Computed values

compound & system & theory & remark & initial-state In 1s binding-energy shift (relative to its element's mean in the defect-free film) [eV] & initial-state In 1s binding-energy shift (relative to the same atom without the defect) [eV] \\
\hline
amorphous In-Ga-Zn-O (In:Ga:Zn = 4:1:1) & In atom (bonded to 5 O; 3.62 Å from the defect) at an O vacancy (charge 0; the missing O was bonded to 2 In, 1 Ga and 1 Zn; nearest metals Ga at 1.3 Å, In at 2.0 Å, In at 2.4 Å, Zn at 2.5 Å and In at 3.5 Å) & r2SCAN & not checked against measurements; a learned potential made the glass; with the core hole its sign may differ & 0.14 & -0.05 \\
amorphous In-Ga-Zn-O (In:Ga:Zn = 2:1:1) & In atom (bonded to 5 O and 1 H; to 5 O without the defect; 2.14 Å from the defect) at interstitial H (charge -1; as H on metal; nearest metals Ga at 1.6 Å, In at 2.1 Å, Ga at 2.9 Å, Ga at 3.3 Å and Ga at 3.7 Å) & r2SCAN & not checked against measurements; a learned potential made the glass; usually not the lowest form at this charge; includes a lasting rearrangement of the glass; without the cell's charged background, about 0.2 eV higher per unit of positive charge; with the core hole its sign may differ & 0.27 & -0.04 \\
glassy In$_2$O$_3$ & In atom (neighbours O at 2.13, 2.15, 2.18, 2.18 and 2.36 Å; H at 1.94 Å; nearest metal In at 3.28 Å; 1.94 Å from the defect) at an O vacancy holding one H (charge +1; as H on metal; the missing O was bonded to 4 In; nearest metals In at 2.0 Å, In at 2.1 Å, In at 2.4 Å, In at 2.4 Å and In at 3.7 Å) & r2SCAN & not checked against measurements; a learned potential made the glass; without the cell's charged background, about 0.2 eV higher per unit of positive charge; with the core hole its sign may differ & 0.30 & 0.28 \\
InGaZnO$_4$ (amorphous, quench rate = 270 K/ps) & In atom (bonded to 5 O; 2.69 Å from the defect) at interstitial H (charge +1; as a hydroxyl; nearest metals Zn at 2.2 Å, Ga at 2.4 Å, Zn at 2.6 Å, Zn at 2.7 Å and In at 2.7 Å) & r2SCAN & not checked against measurements; a learned potential made the glass; without the cell's charged background, about 0.2 eV higher per unit of positive charge; with the core hole its sign may differ & 0.49 & 0.43 \\